MgO (Fm-3m), Li on Mg's site next to Ti on Mg's site, charge +1, atom: Ti with 6 O at 1.93 to 2.06 Å, part of the defect | HSE06 ΔSCF on r2SCAN geometries (remark: such values missed their lab check, which had only other elements) | core-level Ti 2p binding-energy shift (relative to Ti on Mg's site at charge +2): -0.50 eV
4H-SiC (P63mc), Ti on Si's site next to a vacancy of C, 4H polytype, charge -2, on the C site with 4 Si at 1.88 to 1.90 Å and the Si site with 4 C at 1.88 to 1.89 Å, atom: Ti with 3 C at 2.12 to 2.19 Å and 3 Si at 2.59 to 2.64 Å, part of the defect | PBEsol ΔSCF on r2SCAN geometries (remark: such values missed their lab check, which had only other elements) | core-level Ti 2p binding-energy shift (relative to Ti on Si's site at charge 0): -1.57 eV